Calculations on double perovskite Ba2ZnUO6 with r²SCAN yield a volumetric mass density of 7.56 g/cm³, a formation energy ΔEcp relative to the most competing phases of 5 meV/atom and a cohesive energy per atom of 5.83 eV/atom. Calculations on InBO2 (space group P2_1) with GGA-PBE yield a volumetric mass density of 3.48 g/cm³, a formation energy ΔEcp relative to the most competing phases of 58 meV/atom and a cohesive energy per atom of 5.47 eV/atom. Calculations on RbLa2CuTeSe3 (space group Cmcm) with r²SCAN yield a volumetric mass density of 5.24 g/cm³, a formation energy ΔEcp relative to the most competing phases of 8 meV/atom and a cohesive energy per atom of 4.54 eV/atom. With r2SCAN+U, we obtain for the potassium nickel oxide KNiO2 (space group I-42d) a volumetric mass density of 3.63 g/cm³. Calculations on Sc2TcH2 (space group I4/mmm) with GGA-PBE yield a volumetric mass density of 5.08 g/cm³, a formation energy ΔEcp relative to the most competing phases of 158 meV/atom, a cohesive energy per atom of 4.28 eV/atom and a density of states at the Fermi level of 0.72 per eV per atom. Calculations on CsSiI3 (space group R3m) with GGA-PBE yield a volumetric mass density of 4.04 g/cm³, a formation energy ΔEcp relative to the most competing phases of 108 meV/atom and a cohesive energy per atom of 2.56 eV/atom. With r²SCAN, we obtain for LaPtSi (space group I41md) a volumetric mass density of 9.02 g/cm³, a formation energy ΔEcp relative to the most competing phases of -79 meV/atom, a cohesive energy per atom of 6.01 eV/atom and a density of states at the Fermi level of 0.63 per eV per atom. Calculations on Ag3TeBr (space group R3) with r2SCAN+rVV10 yield a volumetric mass density of 7.13 g/cm³, a formation energy ΔEcp relative to the most competing phases of 34 meV/atom and a cohesive energy per atom of 2.90 eV/atom.